Simulation summary

[r²SCAN+rVV10//rev-vdW-DF2] the reaction Al(CH3)ClF* → AlClF* + CH3* on Al/Ir-terminated IrAl(110) (remark: the same calculation in rev-vdW-DF2 missed its lab check; an earlier saddle may be higher): activation barrier from the adsorbed reactant = 0.36 eV, energy of the transition state relative to the gas-phase reactant = -1.99 eV
[DFT (PBEsol)] tetragonal tungsten disilicide (I4/mmm), carbon at an interstitial site (C_{i}) (remark: not checked against measurements): formation energy relative to that of C's most stable site (extreme W-rich limit, where a native defect costs no energy) = 2.34 eV, formation energy relative to that of C's most stable site (extreme Si-rich limit, where a native defect costs no energy) = 1.49 eV, formation energy relative to that of C's most stable site (chemical potentials midway between their two extremes) = 1.03 eV
[r2SCAN meta-GGA] polar orthorhombic (Pca21) ZrO2 with Sc on 12.5% of the cation sites and Ta on 12.5% of the cation sites, stress-free, one quasi-random Zr24Sc4Ta4O64 cell, uniform polarization reversal with the polar and spacer layers swapping roles (remark: the same calculation in r2SCAN+rVV10 missed its lab check; another path to the same state is lower; real films switch at far lower fields): intrinsic coercive field from the path's steepest slope (forward) = 11.6 MV/cm, intrinsic coercive field from the path's steepest slope (backward) = 10.1 MV/cm
[HSE06 hybrid DFT] 4H-silicon carbide (P63mc), gallium incorporated on the silicon sublattice (Ga_{Si}), 4H polytype, charge 0, spin 1/2, on the hexagonal site of Si, about C1 symmetry, nucleus: Ga with 4 C at 1.98 to 2.06 Å, part of the defect, 2.06 Å from the atom with the most spin (remark: the isotropic part lacks core polarization): isotropic ⁶⁹Ga hyperfine coupling a = -127 MHz, axial ⁶⁹Ga hyperfine coupling b (A∥ = a + 2b) = 24.8 MHz